Simulation summary

amorphous In-Ga-Zn-O (In:Ga:Zn = 3:1:1), O atom (bonded to 3 In and 1 Zn; 3.72 Å from the defect) at interstitial H (charge +1; as a hydroxyl; nearest metals In at 2.6 Å, In at 2.6 Å, In at 3.0 Å, Ga at 3.2 Å and In at 3.8 Å)
functional: DFT (r2SCAN)
remark: not checked against measurements; a learned potential made the glass; without the cell's charged background, about 0.2 eV higher per unit of positive charge; with the core hole its sign may differ
initial-state O 1s binding-energy shift (relative to its element's mean in the defect-free film): -0.03 eV
initial-state O 1s binding-energy shift (relative to the same atom without the defect): 0.02 eV

borosilicate glass (BSG) with 4 B atoms per 15 Si atoms (Si30B8O72 cell), reaction Si-O + HF → Si-F + H-O of one molecule with one Si-O bond, at one 1.63 Å bond picked for a low product, with the attacked Si bonded to 4 O, and the leaving O to 1 B and 1 Si at an angle of 137° to the bond, in the product
functional: r2SCAN+rVV10
remark: the glass is a bond-switching model
Bader charge of the attacked Si: 3.28 e
Bader charge of the leaving O: -1.44 e
Bader charge of the molecule's F: -0.85 e
Bader charge of the transferred H: 0.66 e

vacuum-separated ZrO2 (100) slab containing 6 cation planes and constructed from the non-centrosymmetric orthorhombic structure (space group Pca2_1), polar axis c, 2×1 cell, bare
functional: PBEsol on r2SCAN+rVV10 geometries
remark: not checked against measurements
surface energy (mean of both faces): 1.46 J/m2
energy relative to the bulk monoclinic (P21/c) phase: 442.3 meV per cation
energy of the crystal that it was cut from relative to the bulk monoclinic (P21/c) phase: 52.3 meV per cation
magnitude of the difference between its faces' vacuum levels: 0.00 eV

FeSi-type RhSn, r2SCAN structure
functional: hybrid DFT (HSE06)
ballistic conductance per area (across the (001) plane): 0.143 ×10¹⁵ S/m²
ballistic conductance per area (across the (110) plane): 0.145 ×10¹⁵ S/m²
ballistic conductance per area (across the (111) plane): 0.147 ×10¹⁵ S/m²

Al vacancy on Al/Lu-terminated C15 Al2Lu(110), ideal cut, lowest-energy termination
functional: r2SCAN + transition-state theory with r2SCAN vibrations
remark: this method missed its lab check on pure metals' adatoms; its lowest form is Al vacancy plus Al on Lu's site plus Lu on Al's site; uses lower magnetic states in which it wasn't relaxed; a lower electronic state may exist; this ideal face wouldn't be stable in equilibrium
log10 of the defect's own diffusion coefficient in cm²/s at 300 °C (along [-110]): -11.5
log10 of the surface mass-transport diffusivity δD in cm³/s at 100 °C (along [-110], stoichiometric crystal): -33.2
log10 of the surface mass-transport diffusivity δD in cm³/s at 300 °C (along [-110], stoichiometric crystal): -24.8
log10 of the surface mass-transport diffusivity δD in cm³/s at 400 °C (along [-110], stoichiometric crystal): -22.5

monoclinic hafnium oxide (space group #14), Si_Hf–O_i complex, charge +1, spin 1/2, about C1 symmetry, nucleus: O with 1 O at 1.32 Å, 1 Si at 1.83 Å and 1 Hf at 2.68 Å, part of the defect and with the most spin
functional: r2SCAN on HSE06 geometries
remark: the sign means little, as η is near 1
quadrupole coupling eQVzz/h of ¹⁷O: 11.6 MHz

gas-phase dissociation Ni(MeCp)H⁺ → NiH + MeCp⁺
functional: ωB97M-V//ωB97X-D3(BJ)
remark: not checked against measurements; a ground state's spin is unsure
dissociation energy at 0 K: 2.98 eV

hexagonal CaNi2Si (space group #194), (11-20) top surface, current along [1-100], single crystal with fully diffuse surfaces
functional: r2SCAN + a Boltzmann size-effect model
remark: not checked against measurements; its bulk resistivity comes from a calculation that missed its lab check
thin-film resistivity at 295 K (5 nm thick): 15.2 μΩ cm
thin-film resistivity at 295 K (10 nm thick): 12.0 μΩ cm
thin-film resistivity at 295 K (20 nm thick): 10.2 μΩ cm

InGaZnO4 (space group P2/m), S on O's site, with its cations ordered, on the O site with 3 In + 1 Zn neighbours at a mean 2.12 Å, net spin 0 μB at charge +4 and 1 μB at charge +3
functional: HISS + one-dimensional multiphonon theory with HSE06 coupling
remark: it has rearranged away from the named sites; one charge is never the lowest (negative U); an unsure charge correction; from an extrapolated curve; other routes probably dominate; such values missed their lab check badly, and real capture can be far faster
direct multiphonon capture cross-section at 300 K (electron capture at charge +4): 2.5e-16 cm²

amorphous In-Ga-Zn-O (In:Ga:Zn = 1:1:2), In atom (neighbours O at 2.03, 2.14, 2.18, 2.23, 2.26 and 2.55 Å; nearest metal Ga at 2.86 Å; 4.3 Å from the defect) at an O vacancy (charge +1; the missing O was bonded to 2 Ga and 1 Zn; nearest metals Ga at 1.5 Å, Ga at 1.8 Å, Zn at 2.0 Å, In at 3.2 Å and Zn at 3.2 Å)
functional: HSE06 on r2SCAN geometries
remark: not checked against measurements; a learned potential made the glass; the structure isn't a minimum in HSE06; this method's Ga and In couplings were 30 to 70% too small in two measured radicals; the isotropic part lacks core polarization; this form is never the stable one in HSE06
isotropic ¹¹⁵In hyperfine coupling: 47.4 MHz
principal ¹¹⁵In hyperfine value (smallest in size): 46.3 MHz
principal ¹¹⁵In hyperfine value (middle in size): 46.5 MHz
principal ¹¹⁵In hyperfine value (largest in size): 49.5 MHz

HF-mediated hydrolytic cleavage of the Si–F bond of SiH3-F in water, 3 further explicit waters, etchant at 1 mol/L, associative path
functional: r2SCAN-D4/SMD//B3LYP-D4
remark: this method missed its lab check; no saddle was found, so a constrained structure stands in for it
Gibbs energy of the first transition state relative to the separated reactants (Si-O forms, 25 °C): 27.1 kJ/mol

ZnO (zinc oxide), Nb_Zn center, charge +3, no free-carrier scattering, 1e20 defects/cm³, averaged over directions
functional: PBEsol (partly with r2SCAN force constants) + T-matrix and Boltzmann transport
remark: the same calculation in r2SCAN missed its lab check on dopants that give free carriers; the defect's scattering is probably a little low; the change in the bonds probably reaches beyond the atoms calculated
lattice thermal conductivity at 200 K: 33.2 W/(m K)
lattice thermal conductivity at 400 K: 18.5 W/(m K)
lattice thermal conductivity at 600 K: 12.7 W/(m K)

ionizing collision of an electron with a free WO2Br2 molecule producing WO2Br + Br⁺ + 2e
functional: PBE0-D3(BJ)//ωB97X-D3(BJ)
remark: not checked against measurements
thermochemical threshold energy at 0 K: 15.75 eV

cubic TiN (titanium nitride) (space group #225), randomly distributed substitutional Si on Ti sites, 12.0 per 100 lattice sites, or 24% of the Ti sites
functional: DFT (PBEsol)
typical distance from Si to the nearest Si: 2.86 Å
typical distance from Si to the nearest Ti: 2.92 Å
typical distance from Si to the nearest N: 1.88 Å
typical distance from Ti to the nearest Ti: 2.85 Å
typical distance from Ti to the nearest N: 2.06 Å
typical distance from N to the nearest N: 2.67 Å

amorphous GaZnO_x (Ga/Zn = 1/1), O atom (bonded to 2 Ga and 1 Zn; 3.83 Å from the defect) at interstitial H (charge +1; as a hydroxyl; nearest metals Ga at 2.3 Å, Zn at 2.3 Å, Ga at 2.4 Å, Ga at 2.6 Å and Zn at 2.8 Å)
functional: DFT (r2SCAN)
remark: not checked against measurements; a learned potential made the glass; without the cell's charged background, about 0.2 eV higher per unit of positive charge; with the core hole its sign may differ
initial-state O 1s binding-energy shift (relative to its element's mean in the defect-free film): 0.15 eV
initial-state O 1s binding-energy shift (relative to the same atom without the defect): 0.15 eV

B-tantalum pentoxide, Li_i center
functional: r2SCAN with HSE06 band edges + a hydrogenic model with r2SCAN's band mass
remark: a lower state may be missing; not converged with the cell's size; the host's gap is unsure
transition level above valence band (+1/0): 4.71 eV
transition level below conduction band (+1/0): 0.03 eV

a-SiO2 with OH coverage of 4.1 nm⁻², C atom (in C3H7AlO; bonded to 3 H and C; one of 2 alike) of the adsorbed product of the step O-H* + O-AlMe(OiPr)* → (O)2Al(OiPr)* + CH4 (earlier: AlMe2(OiPr) monomer binds at O-H and loses Me as CH4), coverage 0.69 per nm²
functional: PBEsol ΔSCF on r2SCAN+rVV10 geometries
remark: its lab check passed, but had no case like this; one small patch, and a learned potential made the glass; the surface is metastable, as it has a lower form; the product may have lower forms
core-level C 1s binding energy (from the vacuum level of the adsorbate-free surface, calibrated to one measured line): 290.71 eV

gaseous Ni(CH3N(CH2)CH2CH(CH3)O)(dmap), dmap: 1-dimethylamino-2-propoxide
functional: ωB97X-V
remark: spin-contaminated
dipole moment: 2.62 D

gaseous [Cu(OEt)]2
functional: PBE0-D3(BJ)
dipole moment: 4.36 D
HOMO energy: -5.69 eV
theoretical HOMO-LUMO gap: 4.11 eV
zero-point energy: 366.0 kJ/mol
standard entropy at 298 K: 448 J/(mol K)
harmonic wavenumber of the strongest infrared band: 1134 cm-1

CH3CH2CH3 adspecies on the Si termination of Mo3Si(110)
functional: r2SCAN+rVV10//rev-vdW-DF2
remark: the same calculation in rev-vdW-DF2 missed its lab check
adsorption energy (negative if bound): -0.39 eV
formation energy (against CH4(g) and H2(g)): 1.11 eV

the gas-phase dissociation GeH2(OH)2 → GeH2(OH) + OH
functional: CCSD(T)//ωB97X-D3(BJ)
remark: not checked against measurements
bond dissociation energy at 0 K: 4.53 eV

gas-phase dissociation GeMe3(OCH2CF3) → GeMe2(OCH2CF3) + CH3
functional: PBE0-D3(BJ)//ωB97X-D3(BJ)
remark: not checked against measurements
bond dissociation energy at 0 K: 3.33 eV

Rh(C2H4)2Cp adsorbed on Rh(111)
functional: r2SCAN+rVV10//rev-vdW-DF2
remark: the same calculation in rev-vdW-DF2 missed its lab check; the slab's lower magnetic state isn't used
formation energy (against Rh(C2H4)2Cp(g)): -1.77 eV
formation energy (against Rh(s), CH4(g) and H2(g)): 9.74 eV

an isolated pair of neutral Co and Cs atoms, lowest electronic state found, relative to the separate atoms
functional: scalar-relativistic CCSD(T)
remark: not checked against measurements; less sure, as one determinant describes the pair poorly
interaction energy (1.8 Å apart): 4.257 eV
interaction energy (2 Å apart): 1.638 eV